Simulation summary

a stepped Ni(100) surface with a single Ag adatom at a close-packed step was studied in r2SCAN+rVV10 (remark: this method missed its lab check on metal adatoms), where its adsorption energy at the base of the step, with respect to an isolated atom (negative means binding) equals -3.359 eV.

Al diffusion along the (21-31) twin boundary in hcp Ru was studied in r2SCAN meta-GGA (remark: this method missed its lab check), where its energy difference between substitutional Al and the most stable state of Al there equals 0.00 eV, its energy of the Al_Ru–V_Ru pair relative to the most stable Al state there equals 1.20 eV and its relative energy of the Al interstitial or interstitialcy, referenced to the most stable Al state there equals 1.10 eV.

an O vacancy near the interface of amorphous HfO2 on amorphous Al2O3 (0.9 Å into the amorphous HfO2 from interface 1) was studied in HSE06 hybrid DFT (remark: one site in one model; the defect moves or rebonds away from this site; a lower structure may be missing; this method missed its lab check), where its defect level (+2/0) above EV of a-HfO2 equals 4.04 eV.

The band of the symmetric N-H stretch of NH2 bonded to two Mo (one mode per cell) at the reacting site before the step NH2* → NH* + H* (earlier: NH2 is adsorbed alone) on clean Mo(110) (cell covering 1.1 square nanometres) was studied in r2SCAN+rVV10 (remark: such values missed their lab check in r2SCAN+rVV10), where its harmonic vibrational wavenumber ν̃ equals 3409 cm^-1, its anharmonic frequency (Morse estimate) equals 3240 cm^-1 and its harmonic wavenumber with deuterium substituted for hydrogen equals 2463 cm^-1.

HfS2 (P-3m1) with As on 5.56% of the S sites (1.7×10²¹ cm⁻³) (bulk layered crystal, periodic array of neutral dopants, at the undoped r2SCAN+rVV10 lattice, no spin-orbit coupling) was studied in HSE06 on r2SCAN+rVV10 geometries (remark: not checked against measurements), where its theoretical bandgap of the undoped material equals 1.851 eV and its theoretical energy gap between the highest occupied and lowest unoccupied bands of the doped cell on the k-point mesh equals 0.401 eV.

The etch step *HfF2 + HF(g) → *HfF2-F + H (on 1 O), where F is shared with Hf (HF splitting its H-F bond; once the site has reacted with 2 HF) on bare monoclinic HfO2(001) (1.06 nm² cell) was studied in r2SCAN+rVV10 (remark: the surface is metastable, as it has a lower form), where its ZPE contribution to the adsorption energy of the unreacted adsorbed state equals 0.06 eV.

fluorine substituting for oxygen in amorphous indium zinc oxide with In:Zn = 2:1 (O site, originally CN = 3 with r(O–In) = 2.05, 2.11, 2.13 Å) was studied in HSE06 (relaxed in HSE06) (remark: a learned potential made the glass; not checked against measurements; one site in one model; includes a lasting rearrangement of the glass), where its Fermi level, counted upwards from the conduction band minimum, at which the ion takes two electrons and parts into a neutral O vacancy and a distant ion (charge +1) equals 0.75 eV.

Within r2SCAN on HSE06 geometries, substitutional Na (Na_{C}) in diamond (carbon) (charge -2, spin 1/2, about C3v symmetry, nucleus: Na with 12 C at 1.86 to 2.57 Å, part of the defect, 1.86 Å from the atom with the most spin) is found to have a CQ(²³Na) of 8.86 MHz and a spin density integrated over the atom's Voronoi cell of 0.051 electrons.

the entrance-channel complex of the gas-phase YCl3 + HCOOH → Y(HCOO)Cl2 + HCl protolysis (singlet spin state) was studied in ωB97X-D3(BJ), where its S − S(separated reactants) at 298 K and 1 bar equals -156.7 J/(mol K) and its sum of Hirshfeld charges on the atoms of the first reactant equals -0.19 e.

Within ωB97X-D3(BJ), the gas-phase protolysis MoHCp2I + HI → MoCp2I2 + H2 is found to have a length of the reacting Mo–H bond in the first reactant of 1.65 angstrom, a BO_Mayer(Mo–H) of the reacting bond in reactant 1 of 0.83, a Hirshfeld partial charge on the Mo atom of the first reactant of 0.39 e, a d(H–I) of the reacting bond in the second reactant of 1.61 angstrom and a Mayer bond index for the H-I bond that reacts in the second reactant of 0.99.

A metal with a share of the trapped electrons at interstitial H (charge -1; with two electrons trapped on metals) in non-crystalline Ga-Zn oxide of metal composition Ga:Zn = 1:2 was studied in r2SCAN ΔSCF (remark: not checked against measurements; a learned potential made the glass; some sites may ionize in a larger cell; some sites aren't minima in HSE06; most sites include a lasting rearrangement of the glass; most sites are probably less stable than at charge +1), where its 1σ of the Ga 2p CLS (N = 18 sites with Ga as that atom) equals 0.34 eV.

Within HISS, interstitial O near SiO2 on Si-strained Si0.75Ge0.25(001) (1.7 Å into the Si0.75Ge0.25 from interface 1, 3 Si neighbours at charge +2, 2 Si at charge 0) (remark: one site in one model; its rebonding leaves an atom further out short of a bond; the same calculation in HSE06 missed its lab check) is found to have an effective U for charge state +1 of -1.58 eV.

A B-on-Al substitution (B_{Al}) in Al8SbAs7 (F-43m) (ordered alloy, 16e, first shell of 3 As and 1 Sb at 2.49 Å on average, atoms exchanged with elemental reservoirs) was studied in r2SCAN with HSE06 band edges (remark: not checked against measurements), where its defect formation enthalpy with the Fermi energy at midgap equals 1.94 eV and its most stable charge state with the Fermi level at midgap equals 0.00 e.

Ru on Ga's site in wurtzite GaN (P63mc) (charge +2, spin 1/2, about Cs symmetry, nucleus: Ga with 4 N at 1.92 to 2.02 Å, 3.24 Å from the atom with the most spin, mean of 2 alike) was studied in DD-PBE0 on HSE06 geometries, where its ⁶⁹Ga quadrupolar coupling constant CQ equals 27.6 MHz and its spin density integrated over the atom's Voronoi cell equals 0.003 electrons.

Within r2SCAN on r2SCAN+rVV10 geometries, a surface W atom (bonded to 2 O and 10 W, and to Cl of the adsorbate; 1.1 Å below the adsorbate-free surface's top heavy atom; one of 2 alike) beside the adsorbed product of the step TiCl4 → TiCl3* + Cl* on W(110)-(2×1) with 0.5 ML of O in threefold hollow sites (surface coverage 0.88 nm⁻²) (remark: the product may have lower forms) is found to have a W Bader charge (ground state) of 0.75 e, a q_Bader(W) with the core hole (hole charge included) of 0.20 e and an initial-state ΔBE(W 4f7/2) range across like atoms (max − min) of 0.08 eV.

Within r2SCAN molecular dynamics, one impact of a neutral 50 eV Ar atom on α-quartz SiO2(0001) bearing 9.7 nm⁻² geminal silanols, OH-to-Cl exchanged at 6.3 nm⁻² (incidence along the surface normal, impact parameter 1.52 Å with respect to Cl at height 0.7 Å and 1.33 Å with respect to O at depth 2.2 Å, surface temperature 0 K, depth counted downward from the top host atom) (remark: one trajectory, not a mean) is found to have a distance between the projectile and the closest atom at time 27 fs of 2.08 angstrom, a distance between the projectile and the closest atom at time 31.9 fs of 2.12 angstrom, a distance between the projectile and the closest atom at time 41.8 fs of 1.65 angstrom, a distance between the projectile and the closest atom at time 49.9 fs of 2.10 angstrom, a distance between the projectile and the closest atom at time 104.9 fs of 2.25 angstrom and a distance between the projectile and the closest atom at time 278.9 fs of 2.56 angstrom.